Ca1 La2 O1 Rh1 S5 (P1, No. 1) was studied in DFT (PBEsol) (remark: doubtful: the cell and its end members may not have kept one structure), where its CaLa2RhO6–CaLa2RhS6 mixing energy (R-3 endmembers as reference) equals -53.00 meV/atom.

Within HSE12s, Pb substituting for Sb (site 1 of 2) in MnCoSb (Fm-3m) (1 in 8) is found to have a DOS near EF (about ±0.4 eV) of 0.388 states/eV per atom, a DOS spin polarization near EF of -40.38 %, a net spin magnetization integrated over the cell of 49.16 Bohr magnetons and a largest single-site spin moment (m_max) of 4.657 Bohr magnetons.

the (100) Cd2 Mg1 S3 surface (Cmc2_1, No. 36) (18.4 Å film) was studied in DFT (PBEsol), where its calculated minimum vertical band gap equals 2.056 eV.

Within DFT (PBEsol), a neutral As interstitial (As_i) in As1 La4 Te7 (P-4m2, No. 115) (24-atom cell) (remark: doubtful: the cell's symmetry or starting geometry may have kept it from a lower structure) is found to have a DOS near EF (about ±0.4 eV) of 0.356 states/eV per atom.

The (010) surface of Sc6PtCu5 (Cmmm) (13.6 Å film) was studied in DFT (r2SCAN), where its work function Φ equals 3.54 eV.

Br1 F4 K1 (I4/mcm, No. 140) was studied in evGW0@r2SCAN, where its calculated largest spacing between adjacent energy levels near the Fermi level equals 8.293 eV and its calculated energy gap between occupied and unoccupied states equals 8.293 eV.

the (11-20) Fe2 La1 Si1 surface (R-3m, No. 166) (8.1 Å film) was studied in DFT (PBEsol), where its DOS near EF (about ±0.2 eV) equals 0.941 states/eV per atom, its DOS spin polarization near EF equals -16.93 % and its largest single-site spin moment (m_max) equals 1.505 Bohr magnetons.

Within DFT (r2SCAN), Al replacing Fe (AlFe) in Fe1 Ga5 (I4/mcm, No. 140) (1 in 8) is found to have a DOS near EF (about ±0.4 eV) of 0.393 states/eV per atom, a DOS spin polarization near EF of -35.70 % and a largest single-site spin moment (m_max) of 1.906 Bohr magnetons.